compound	space group	system	theory	result
Ta2NbFe9	#166	neutral Nb_Fe (site 2 of 3), 36-atom simulation cell	r²SCAN	density of states N(E) averaged over approximately EF ± 0.4 eV 0.816 states/eV per atom; spin polarization ratio near the Fermi energy -0.08 %; net spin magnetization integrated over the cell 50.69 Bohr magnetons; highest spin moment of any atom 2.521 Bohr magnetons
ZrReSe4	-	Bi substituting for Re in a sheet, 1 in 6	HSE06	density of states N(E) averaged over approximately EF ± 0.4 eV 0.247 states/eV per atom
CaScBi2	R-3m	Sn substituting for Bi, 1 in 14	PBEsol	density of states N(E) averaged over approximately EF ± 0.4 eV 0.418 states/eV per atom
HfZr2TaN4	P3m1	-	rev-vdW-DF2	density of states N(E) averaged over approximately EF ± 0.4 eV 0.337 states/eV per atom
Pt5GaBi	P4/mmm	Sb substituting for Bi, 1 in 4	r²SCAN	density of states N(E) averaged over approximately EF ± 0.4 eV 0.342 states/eV per atom
VIr3	Pm-3m	-	r²SCAN+SOC	density of states N(E) averaged over approximately EF ± 0.4 eV 0.613 states/eV per atom
YPd2Zn4	#136	neutral V_Pd, 28-atom simulation cell	PBEsol	density of states N(E) averaged over approximately EF ± 0.4 eV 0.393 states/eV per atom
TaW4Mo	#164	neutral W_Ta, 36-atom simulation cell	r²SCAN	density of states N(E) averaged over approximately EF ± 0.4 eV 0.407 states/eV per atom